DFT results

HSE06 at r2SCAN's lattice gives Sb on Si's site next to interstitial N in diamond cubic Si (Fd-3m) (charge 0, Cs symmetry, local vibrational mode: the 3rd highest of 3, mostly of atoms other than the defect's N) a harmonic wavenumber for a supercell of 64 lattice sites with single-k-point sampling of 588 cm^-1.